Simulation summary

We ran r²SCAN on the yttrium nickel aluminum silicide Y2NiAl6Si4 [R-3m, rhombohedral] and found that its yttrium electric field gradient (Vzz) is 0.48 ×10²¹ V/m² and its EFG asymmetry parameter η at the Y site is 0.00.

We ran r2SCAN+rVV10 on the gold bromide AuBr [P42/ncm, tetragonal] and found that its calculated lowest direct bandgap is 1.80 eV and its calculated fundamental gap including spin–orbit effects is 1.72 eV.

When HgInPSe [R3m, rhombohedral] is calculated with r2SCAN+rVV10, the hydrostatic pressure coefficient of the energy gap is 39.8 meV/GPa, the calculated V(dE_g/dV) is -2.45 eV, the calculated rate of change of the minimum vertical gap with the natural logarithm of volume is -2.45 eV and the bulk modulus (K) is 61.5 GPa.

When the lanthanum zinc nitride La3ZnN [P4/mbm, tetragonal] is calculated with r2SCAN+rVV10, the absorption cross section per unit volume of a small sphere in water from 400 to 700 nm is 27 μm²/μm³ and the absorption cross section per unit volume of a small sphere in water from 700 to 1350 nm is 6.6 μm²/μm³.

We ran r2SCAN+rVV10 on La7Bi2SbN2 [I4/mmm, tetragonal] and found that its plasma frequency is 3.20 eV, its Fermi velocity vF (rms) is 3.60 ×10⁵ m/s, its ρ0 × λ is 19.5 ×10⁻¹⁶ Ω m², its minimum plasma frequency is 1.34 eV, its highest plasma frequency ωp in any direction is 3.80 eV and its ρ × λ (best axis) is 13.9 ×10⁻¹⁶ Ω m².

We ran r²SCAN on Mn4Ga11 intermetallic [P-1, triclinic] and found that its logarithmic volume derivative of the magnetic moment is 1.22 and its bulk modulus (K) is 72.0 GPa.

When Sc2HfRh3 intermetallic [Cmmm, orthorhombic] is calculated with r²SCAN, the modulus of rigidity (G) is 25.7 GPa, the elastic modulus is 73.2 GPa, the Poisson's ratio ν is 0.42, the crystallographic density Dx is 9.48 g/cm^3, the bulk modulus (K) is 151 GPa and the AU is 9.6.

When Cs3NaAg2Bi2 intermetallic [Pm, monoclinic] is calculated with HSE, the calculated band gap is 1.2 eV.